| crystal | system | functional | remark | result |
|---|---|---|---|---|
| Pd_5 on clean β-Mo2N(001) | lowest-energy structure found, unreacted with the surface | r2SCAN+rVV10 | this method missed its lab check; the slab's magnetism may be an artefact | island binding energy per atom with respect to well-separated adatoms (> 0 if bound) 0.08 eV; reaction energy for cluster(N) → cluster(N−1) + isolated adatom, all adsorbed 0.52 eV; per-atom atomization energy of the supported cluster, to free atoms and the bare surface 4.47 eV |
| adsorbed nickel cluster of 6 atoms on clean α-Al2O3(0001) | lowest-energy structure found, unreacted with the surface | r2SCAN+rVV10 | this method missed its lab check; the flat form isn't level | island binding energy per atom with respect to well-separated adatoms (> 0 if bound) 1.39 eV; reaction energy for cluster(N) → cluster(N−1) + isolated adatom, all adsorbed 1.84 eV; energy per atom relative to the bulk metal 1.42 eV; per-atom atomization energy of the supported cluster, to free atoms and the bare surface 3.43 eV; E_frag (4 + 2 atoms, fragments adsorbed) 2.77 eV; E_frag (3 + 3 atoms, fragments adsorbed) 3.18 eV |
| Mo 4-mer on clean Si(100) reconstructed p(2×2) with buckled dimers | lowest-energy structure found, unreacted with the surface | HSE06+D3(BJ)//r2SCAN+rVV10 | the same calculation in r2SCAN+rVV10 missed its lab check; an atom lies within the surface; a much lower form may have been missed; rests on an intact structure that is metastable against reacting with the surface; the program warned about an electronic state | island binding energy per atom with respect to well-separated adatoms (> 0 if bound) 0.88 eV; per-atom atomization energy of the supported cluster, to free atoms and the bare surface 4.64 eV; E_frag (2 + 2 atoms, fragments adsorbed) 0.75 eV |
| a 3-atom Pt cluster on Ag(111) | lowest form found, unreacted with the surface | r2SCAN+rVV10 | this method missed its lab check | island binding energy per atom with respect to well-separated adatoms (> 0 if bound) 0.60 eV; reaction energy for cluster(N) → cluster(N−1) + isolated adatom, all adsorbed 1.08 eV; energy per atom relative to the bulk metal 1.47 eV; per-atom atomization energy of the supported cluster, to free atoms and the bare surface 4.64 eV |
| Mn_4 cluster on 1L-WSe2 | lowest-energy structure found, unreacted with the surface | rev-vdW-DF2 | the same calculation in r2SCAN+rVV10 missed its lab check | island binding energy per atom with respect to well-separated adatoms (> 0 if bound) 1.06 eV; reaction energy for cluster(N) → cluster(N−1) + isolated adatom, all adsorbed 1.60 eV; per-atom atomization energy of the supported cluster, to free atoms and the bare surface 1.51 eV; E_frag (2 + 2 atoms, fragments adsorbed) 2.29 eV |
| clean ZrN(100) surface with an adsorbed Ag_4 cluster | lowest-energy structure found, unreacted with the surface | r2SCAN+rVV10 | this method missed its lab check; a larger cell may hold a lower, longer shape | island binding energy per atom with respect to well-separated adatoms (> 0 if bound) 0.32 eV; reaction energy for cluster(N) → cluster(N−1) + isolated adatom, all adsorbed 0.67 eV; energy per atom relative to the bulk metal 0.73 eV; per-atom atomization energy of the supported cluster, to free atoms and the bare surface 2.44 eV; E_frag (2 + 2 atoms, fragments adsorbed) 0.92 eV |
| 5-atom Co nucleus on a Pt(111) substrate | lowest-energy structure found, unreacted with the surface | RPBE | the same calculation in r2SCAN+rVV10 missed its lab check | island binding energy per atom with respect to well-separated adatoms (> 0 if bound) 0.33 eV; reaction energy for cluster(N) → cluster(N−1) + isolated adatom, all adsorbed 0.56 eV; energy per atom relative to the bulk metal 0.60 eV; per-atom atomization energy of the supported cluster, to free atoms and the bare surface 3.75 eV; E_frag (3 + 2 atoms, fragments adsorbed) 0.83 eV |
| W_3/(2×2)-O/Ru(0001) (θ_O = 0.25 ML, O at hcp sites) | lowest-energy configuration found, surface reaction allowed | RPBE | the same calculation in r2SCAN+rVV10 missed its lab check; it reacts with the surface, and a lower structure may well be missing | island binding energy per atom with respect to well-separated adatoms (> 0 if bound) 0.54 eV; energy per atom relative to the bulk metal -0.47 eV; per-atom atomization energy of the supported cluster, to free atoms and the bare surface 8.13 eV |
| clean TiN(100) surface with an adsorbed Ag_4 cluster | lowest-energy structure found, unreacted with the surface | r2SCAN+rVV10 | this method missed its lab check; a larger cell may hold a lower, longer shape | island binding energy per atom with respect to well-separated adatoms (> 0 if bound) 0.55 eV; reaction energy for cluster(N) → cluster(N−1) + isolated adatom, all adsorbed 0.97 eV; energy per atom relative to the bulk metal 1.05 eV; per-atom atomization energy of the supported cluster, to free atoms and the bare surface 2.13 eV; E_frag (2 + 2 atoms, fragments adsorbed) 1.43 eV |
| Ta_4 on graphene | lowest-energy structure found, unreacted with the surface | GGA-PBEsol | the same calculation in r2SCAN+rVV10 missed its lab check | island binding energy per atom with respect to well-separated adatoms (> 0 if bound) 3.28 eV; reaction energy for cluster(N) → cluster(N−1) + isolated adatom, all adsorbed 4.49 eV; energy per atom relative to the bulk metal 3.45 eV; per-atom atomization energy of the supported cluster, to free atoms and the bare surface 5.48 eV; E_frag (2 + 2 atoms, fragments adsorbed) 5.78 eV |
| Mo_2 on H-terminated α-cristobalite SiO2(101) (Si-H density 4.9 nm⁻²) | lowest-energy structure found, unreacted with the surface | rev-vdW-DF2 | the same calculation in r2SCAN+rVV10 missed its lab check; rests on an intact structure that is metastable against reacting with the surface | island binding energy per atom with respect to well-separated adatoms (> 0 if bound) 2.18 eV; reaction energy for cluster(N) → cluster(N−1) + isolated adatom, all adsorbed 4.36 eV; energy per atom relative to the bulk metal 4.36 eV; per-atom atomization energy of the supported cluster, to free atoms and the bare surface 2.40 eV |
| Ni_4 cluster on 1L-WS2 | lowest-energy structure found, unreacted with the surface | GGA-PBEsol | the same calculation in r2SCAN+rVV10 missed its lab check | island binding energy per atom with respect to well-separated adatoms (> 0 if bound) 0.13 eV; reaction energy for cluster(N) → cluster(N−1) + isolated adatom, all adsorbed 0.18 eV; energy per atom relative to the bulk metal 1.52 eV; per-atom atomization energy of the supported cluster, to free atoms and the bare surface 3.94 eV; E_frag (2 + 2 atoms, fragments adsorbed) 0.34 eV |
| 2-atom Bi nucleus on a Ta(110) substrate | lowest-energy structure found, unreacted with the surface | r2SCAN+rVV10 | this method missed its lab check | island binding energy per atom with respect to well-separated adatoms (> 0 if bound) 0.03 eV; reaction energy for cluster(N) → cluster(N−1) + isolated adatom, all adsorbed 0.06 eV; per-atom atomization energy of the supported cluster, to free atoms and the bare surface 4.27 eV |
| 3-atom Rh cluster on bare NiSi(010), in the setting Pnma, whose b is the shortest axis | lowest-energy configuration found, surface reaction allowed | RPBE | the same calculation in r2SCAN+rVV10 missed its lab check; may include a change of the surface itself; it reacts with the surface, and a lower structure may well be missing; the thin slab distorts; the surface is metastable, as it has a lower form | island binding energy per atom with respect to well-separated adatoms (> 0 if bound) 0.02 eV; energy per atom relative to the bulk metal -1.06 eV; per-atom atomization energy of the supported cluster, to free atoms and the bare surface 6.05 eV |
| 5-atom Nb nucleus on a Cu(111) substrate | lowest-energy structure found, unreacted with the surface | r2SCAN+rVV10 | this method missed its lab check | island binding energy per atom with respect to well-separated adatoms (> 0 if bound) 1.82 eV; reaction energy for cluster(N) → cluster(N−1) + isolated adatom, all adsorbed 2.05 eV; energy per atom relative to the bulk metal 1.52 eV; per-atom atomization energy of the supported cluster, to free atoms and the bare surface 5.24 eV; E_frag (3 + 2 atoms, fragments adsorbed) 2.19 eV |
| 5-atom Co nucleus on an Ir(111) substrate | lowest-energy structure found, unreacted with the surface | r2SCAN+rVV10 | this method missed its lab check | island binding energy per atom with respect to well-separated adatoms (> 0 if bound) 0.32 eV; reaction energy for cluster(N) → cluster(N−1) + isolated adatom, all adsorbed 0.59 eV; per-atom atomization energy of the supported cluster, to free atoms and the bare surface 4.40 eV; E_frag (3 + 2 atoms, fragments adsorbed) 0.83 eV |
| clean GaN(10-10) surface with an adsorbed Cu_4 cluster | lowest-energy structure found, unreacted with the surface | r2SCAN+rVV10 | this method missed its lab check; the flat form isn't level | island binding energy per atom with respect to well-separated adatoms (> 0 if bound) 0.60 eV; reaction energy for cluster(N) → cluster(N−1) + isolated adatom, all adsorbed 0.71 eV; energy per atom relative to the bulk metal 1.00 eV; per-atom atomization energy of the supported cluster, to free atoms and the bare surface 3.13 eV; E_frag (2 + 2 atoms, fragments adsorbed) 1.01 eV |
| clean MgO(100) surface with an adsorbed Ni_6 cluster | lowest-energy structure found, unreacted with the surface | HSE06+D3(BJ)//r2SCAN+rVV10 | the same calculation in r2SCAN+rVV10 missed its lab check; the program warned about an electronic state | island binding energy per atom with respect to well-separated adatoms (> 0 if bound) 1.12 eV |
| Cu 4-mer on clean Ge(100) reconstructed p(2×2) with buckled dimers | lowest-energy structure found, unreacted with the surface | r2SCAN+rVV10 | this method missed its lab check; an atom lies within the surface; includes the cost of raising sunken adatoms to the surface | island binding energy per atom with respect to well-separated adatoms (> 0 if bound) 0.34 eV |
| clean TiC(100) surface with an adsorbed Rh_2 cluster | lowest-energy structure found, unreacted with the surface | GGA-PBEsol | the same calculation in r2SCAN+rVV10 missed its lab check | island binding energy per atom with respect to well-separated adatoms (> 0 if bound) 0.40 eV; reaction energy for cluster(N) → cluster(N−1) + isolated adatom, all adsorbed 0.80 eV; energy per atom relative to the bulk metal 1.21 eV; per-atom atomization energy of the supported cluster, to free atoms and the bare surface 5.47 eV |
| a 4-atom Ru cluster on bare TaC(100) | lowest form found, unreacted with the surface | GGA-PBEsol | the same calculation in r2SCAN+rVV10 missed its lab check; its magnetic state differs between methods | island binding energy per atom with respect to well-separated adatoms (> 0 if bound) 0.80 eV; reaction energy for cluster(N) → cluster(N−1) + isolated adatom, all adsorbed 1.14 eV; energy per atom relative to the bulk metal 1.30 eV; per-atom atomization energy of the supported cluster, to free atoms and the bare surface 6.46 eV; E_frag (2 + 2 atoms, fragments adsorbed) 1.22 eV |
| clean AlN(10-10) surface with an adsorbed Ni_3 cluster | lowest-energy structure found, unreacted with the surface | r2SCAN+rVV10 | this method missed its lab check | island binding energy per atom with respect to well-separated adatoms (> 0 if bound) 0.70 eV; reaction energy for cluster(N) → cluster(N−1) + isolated adatom, all adsorbed 0.88 eV; energy per atom relative to the bulk metal 1.31 eV; per-atom atomization energy of the supported cluster, to free atoms and the bare surface 3.54 eV |
| 2-atom molybdenum cluster supported on monolayer SnS2 in the 1T phase | lowest-energy structure found, unreacted with the surface | HSE06+D3(BJ)//r2SCAN+rVV10 | the same calculation in r2SCAN+rVV10 missed its lab check; rests on an intact structure that is metastable against reacting with the surface; the flat form isn't level | island binding energy per atom with respect to well-separated adatoms (> 0 if bound) -0.59 eV; reaction energy for cluster(N) → cluster(N−1) + isolated adatom, all adsorbed -1.17 eV; per-atom atomization energy of the supported cluster, to free atoms and the bare surface 3.25 eV |
| 5-atom Au nucleus on an Al(111) substrate | lowest-energy structure found, unreacted with the surface | GGA-PBEsol | the same calculation in r2SCAN+rVV10 missed its lab check; a larger cell may hold a lower, longer shape | island binding energy per atom with respect to well-separated adatoms (> 0 if bound) 0.17 eV; reaction energy for cluster(N) → cluster(N−1) + isolated adatom, all adsorbed 0.24 eV; energy per atom relative to the bulk metal -0.21 eV; per-atom atomization energy of the supported cluster, to free atoms and the bare surface 3.94 eV; E_frag (3 + 2 atoms, fragments adsorbed) 0.22 eV |
| 2-atom tungsten cluster supported on clean CoSi2(111) with Si-Co-Si trilayer termination | lowest-energy structure found, unreacted with the surface | r2SCAN+rVV10 | this method missed its lab check; rests on an intact structure that is metastable against reacting with the surface; the flat form isn't level | island binding energy per atom with respect to well-separated adatoms (> 0 if bound) -1.18 eV; reaction energy for cluster(N) → cluster(N−1) + isolated adatom, all adsorbed -2.35 eV; energy per atom relative to the bulk metal 1.79 eV; per-atom atomization energy of the supported cluster, to free atoms and the bare surface 6.56 eV |
| W_4 cluster on 1L-MoS2 | lowest-energy structure found, unreacted with the surface | HSE06+D3(BJ)//r2SCAN+rVV10 | the same calculation in r2SCAN+rVV10 missed its lab check; rests on an intact structure that is metastable against reacting with the surface | island binding energy per atom with respect to well-separated adatoms (> 0 if bound) 2.50 eV; per-atom atomization energy of the supported cluster, to free atoms and the bare surface 4.56 eV; E_frag (2 + 2 atoms, fragments adsorbed) 4.72 eV |
| a 2-atom Mg cluster on W(110) | lowest form found, unreacted with the surface | GGA-PBEsol | the same calculation in r2SCAN+rVV10 missed its lab check | island binding energy per atom with respect to well-separated adatoms (> 0 if bound) 0.02 eV; reaction energy for cluster(N) → cluster(N−1) + isolated adatom, all adsorbed 0.04 eV; energy per atom relative to the bulk metal -0.58 eV; per-atom atomization energy of the supported cluster, to free atoms and the bare surface 2.30 eV |
| 2-atom Ru nucleus on a Rh(111) substrate | lowest-energy structure found, unreacted with the surface | RPBE | the same calculation in r2SCAN+rVV10 missed its lab check; its magnetic state differs between methods | island binding energy per atom with respect to well-separated adatoms (> 0 if bound) 0.36 eV; reaction energy for cluster(N) → cluster(N−1) + isolated adatom, all adsorbed 0.73 eV; energy per atom relative to the bulk metal 1.63 eV; per-atom atomization energy of the supported cluster, to free atoms and the bare surface 4.34 eV |
| a 2-atom Ir cluster on bare Si0.5Ge0.5(100), with buckled dimers (p(2×2)) | lowest form found, including any reaction with the surface | GGA-PBEsol | the same calculation in r2SCAN+rVV10 missed its lab check; an atom lies within the surface; may include a change of the surface itself; it reacts with the surface, and a lower structure may well be missing | island binding energy per atom with respect to well-separated adatoms (> 0 if bound) 0.35 eV |
| Rh_6 on 2D hexagonal BN (monolayer) | lowest-energy structure found, unreacted with the surface | GGA-PBEsol | the same calculation in r2SCAN+rVV10 missed its lab check | island binding energy per atom with respect to well-separated adatoms (> 0 if bound) 2.35 eV; reaction energy for cluster(N) → cluster(N−1) + isolated adatom, all adsorbed 3.26 eV; energy per atom relative to the bulk metal 2.63 eV; per-atom atomization energy of the supported cluster, to free atoms and the bare surface 4.05 eV; E_frag (4 + 2 atoms, fragments adsorbed) 4.37 eV; E_frag (3 + 3 atoms, fragments adsorbed) 5.67 eV |
| Ni_2 cluster on 1L-MoSe2 | lowest-energy structure found, unreacted with the surface | HSE06+D3(BJ)//r2SCAN+rVV10 | the same calculation in r2SCAN+rVV10 missed its lab check; rests on an intact structure that is metastable against reacting with the surface | island binding energy per atom with respect to well-separated adatoms (> 0 if bound) -0.18 eV; reaction energy for cluster(N) → cluster(N−1) + isolated adatom, all adsorbed -0.36 eV; per-atom atomization energy of the supported cluster, to free atoms and the bare surface 1.94 eV |
| 4-atom Ni cluster on the bare (001) surface of tetragonal, β-Mo2N-type W2N | lowest-energy structure found, unreacted with the surface | RPBE | the same calculation in r2SCAN+rVV10 missed its lab check; rests on an intact structure that is metastable against reacting with the surface; the surface is metastable, as it has a lower form | island binding energy per atom with respect to well-separated adatoms (> 0 if bound) -0.03 eV; reaction energy for cluster(N) → cluster(N−1) + isolated adatom, all adsorbed -0.09 eV; energy per atom relative to the bulk metal 0.25 eV; per-atom atomization energy of the supported cluster, to free atoms and the bare surface 3.88 eV; E_frag (2 + 2 atoms, fragments adsorbed) 0.93 eV |